First-principles data

Within DFT (LDA), C14H12CoN2O10 [P-1] is found to have a maximum spin magnetic moment on a single atom of 2.557 μ_B.